LDA predicts that Ce-substituted Pca2₁ Hf0.5Zr0.5O2, 6.25% of cation sites (uniform switching through the tetragonal structure, (111) film, ε_biax = -1%, one quasirandom Hf15Zr15Ce2O64 cell) (remark: the same calculation in r2SCAN+rVV10 missed its lab check; real films switch at far lower fields) has an intrinsic E_c from the steepest slope of the path (forward) of 10.6 MV/cm and a theoretical intrinsic coercivity from the steepest slope of the polarization-reversal path, backward of 11.6 MV/cm.
r2SCAN predicts that Ti-substituted Pca2₁ Hf0.5Zr0.5O2, 6.25% of cation sites (stress-free, single Hf15Zr15Ti2O64 special quasirandom structure, collective polarization reversal through the nonpolar tetragonal intermediate) (remark: the same calculation in r2SCAN+rVV10 missed its lab check; real films switch at far lower fields) has an intrinsic E_c from the steepest slope of the path (forward) of 11.5 MV/cm and a theoretical intrinsic coercivity from the steepest slope of the polarization-reversal path, backward of 13.4 MV/cm.
r2SCAN gives polar orthorhombic (Pca21) HfO2 with Al on 6.25% of the cation sites and compensating vacancies on 1.56% of the O sites (stress-free, one quasi-random Hf30Al2O63 cell, uniform polarization reversal with the polar and spacer layers swapping roles) (remark: the same calculation in r2SCAN+rVV10 missed its lab check; another path to the same state is lower; real films switch at far lower fields) an intrinsic E_c from the steepest slope of the path (forward) of 13.3 MV/cm and a theoretical intrinsic coercivity from the steepest slope of the polarization-reversal path, backward of 8.0 MV/cm.
PBEsol predicts that polar orthorhombic (Pca21) ZrO2 with Sc on 6.25% of the cation sites and compensating vacancies on 1.56% of the O sites ((111) epitaxial film, biaxial strain of +2%, alloy modelled by one Zr30Sc2O63 SQS, spatially uniform switching where the spacer layers turn polar and the polar layers turn into spacers) (remark: the same calculation in r2SCAN+rVV10 missed its lab check; real films switch at far lower fields) has an intrinsic E_c from the steepest slope of the path (forward) of 5.2 MV/cm and a theoretical intrinsic coercivity from the steepest slope of the polarization-reversal path, backward of 4.4 MV/cm.
r2SCAN+rVV10 gives AlN (wurtzite), B content 8.33% of cation sites ((0001) film, +1% biaxial strain, Al44B4N48 SQS cell, homogeneous polarization switching via the h-BN-like structure) (remark: this method missed its lab check; real films switch at far lower fields) an intrinsic E_c from the steepest slope of the path (forward) of 32.5 MV/cm and a theoretical intrinsic coercivity from the steepest slope of the polarization-reversal path, backward of 32.5 MV/cm.
r2SCAN gives GaN (wurtzite), Y content 25% of cation sites (stress-free, single Ga36Y12N48 special quasirandom structure, collective polarization reversal through the hexagonal-BN-like intermediate) (remark: the same calculation in r2SCAN+rVV10 missed its lab check; real films switch at far lower fields) an intrinsic E_c from the steepest slope of the path (forward) of 28.1 MV/cm and a theoretical intrinsic coercivity from the steepest slope of the polarization-reversal path, backward of 26.0 MV/cm.
r2SCAN+rVV10 gives AlN (wurtzite), Sc content 8.33% of cation sites ((0001) film, +3% biaxial strain, Al44Sc4N48 SQS cell, homogeneous polarization switching via the h-BN-like structure) (remark: this method missed its lab check; real films switch at far lower fields) an intrinsic E_c from the steepest slope of the path (forward) of 20.3 MV/cm and a theoretical intrinsic coercivity from the steepest slope of the polarization-reversal path, backward of 20.3 MV/cm.
PBEsol gives polar orthorhombic (Pca21) HfO2 with Mg on 3.12% of the cation sites and compensating vacancies on 1.56% of the O sites ((111) film at -2% biaxial strain, one quasi-random Hf31MgO63 cell, uniform polarization reversal with the polar and spacer layers swapping roles) (remark: the same calculation in r2SCAN+rVV10 missed its lab check; real films switch at far lower fields) an intrinsic E_c from the steepest slope of the path (forward) of 13.0 MV/cm and a theoretical intrinsic coercivity from the steepest slope of the polarization-reversal path, backward of 8.3 MV/cm.